- SnIn5Ag2 (Cm), (010) facet, 6.4 Å film: DFT (PBEsol) (remark: doubtful) DOS within ~0.2 eV of EF 0.347 states/eV per atom
- ZnIrMg4 (I4/mcm), Co on the Ir site (Co_Ir), 1 in 8: HSE06 hybrid DFT DOS within ~0.4 eV of EF 0.357 states/eV per atom
- FeZr3Si3 (C2/m): HSE06 hybrid DFT DOS within ~0.4 eV of EF 0.312 states/eV per atom
- MoTa4 (I4/m), (100) facet, 18.2 Å film: BLYP (remark: doubtful: it includes the strain energy of another functional's geometry) E_surf 2.12 J/m2
- CoPTe (P2_13): DFT (PBEsol) bulk modulus B0 142 GPa
- Ti2Cd2TlCs3O8 (P-4): r2SCAN50+SOC theoretical band gap 6.72 eV
- ZnPd2Sr (C2/m), neutral Pd antisite on the Sr site (Pd_Sr) (20-fold site), 36-atom cell, from the pure elements: r2SCAN meta-GGA formation enthalpy 1.51 eV
- AlCu2Ti (Fm-3m), (110) facet, 8.4 Å film: HSE06 hybrid DFT DOS within ~0.2 eV of EF 0.422 states/eV per atom
- η2-CuAl, neutral Cu vacancy defect (Vac_Cu) (site 1 of 3), 30-atom cell: rev-vdW-DF2 DOS within ~0.4 eV of EF 0.208 states/eV per atom
- Nb5W4Mo (P4/mmm), (101) surface, 12.6 Å film: HSE06 hybrid DFT work function Φ 3.85 eV
- InMg3 (P6_3/mmc), neutral In antisite on the Mg site (In_Mg), 24-atom cell: HSE06 hybrid DFT DOS within ~0.4 eV of EF 0.373 states/eV per atom
- In4NiSr (Cmcm), (110) facet, 8.6 Å film: SOGGA DOS within ~0.2 eV of EF 0.662 states/eV per atom
- Ni6Fe6Co3Mn (I4mm): HSE03 net magnetization 2.02 Bohr magnetons per atom
- Pt5Se7Te3 (Cm), sheet, 1 layer: r2SCAN meta-GGA (remark: doubtful) electron affinity (EA) 4.64 eV
- GaIn2As2Sb (P1), neutral Sb vacancy defect (Vac_Sb) (next to 1 Ga and 3 In), 36-atom cell: HSE06 hybrid DFT theoretical widest band gap in the vicinity of the Fermi level 0.592 eV, theoretical E_gap (HOMO-LUMO) 0.000 eV
- Sc3TeSe (P2_1/m): rev-vdW-DF2 DOS within ~0.2 eV of EF 0.940 states/eV per atom
- CoRu2Mn3As3 (Amm2), (010) facet, 11.0 Å film: r2SCAN meta-GGA average nearest-neighbour interatomic distance 2.462 Å, film thickness measured between the outermost atomic centers 9.786 Å, shortest nearest-neighbor distance 2.338 Å
- FeMg2BaH8 (P-3m1), (10-10) facet, 7.8 Å film: DFT-LDA electron affinity (EA) 2.68 eV
- Ti3PdNi3P4 (Pm): HSE06 hybrid DFT theoretical band gap 0.00 eV
- Rh2MnSc (P4/mmm), Pt on the Rh site (Pt_Rh), 1 in 16: r2SCAN+rVV10 DOS within ~0.4 eV of EF 0.399 states/eV per atom, spin polarization ratio near the Fermi energy 30.37 %, cell spin magnetic moment 35.75 μ_B, largest on-site spin moment 4.030 μ_B
- CaCs2I4 (I4/mmm), (100) facet, 9.1 Å film: HISS theoretical Eg^dir 4.828 eV
- CuGeO3 (P2_1/c), (010) facet, 10.1 Å film: r2SCAN meta-GGA electron affinity (EA) 5.96 eV
- Cr4Ru8Be3Sn (Pm-3m): DFT-LDA DOS within ~0.4 eV of EF 0.785 states/eV per atom, spin polarization ratio near the Fermi energy 33.93 %, Voigt–Reuss–Hill shear modulus 110.3 GPa, Young's modulus E in the Hill approximation 292.5 GPa, Γ-point frequency of the computational cell's topmost phonon branch 406.5 cm^-1, largest on-site spin moment 0.784 μ_B
- PdHfGe (P6_3mc), neutral Ge antisite on the Pd site (Ge_Pd), 36-atom cell, from the pure elements: PET-OMat-S (machine-learned potential) formation enthalpy 2.28 eV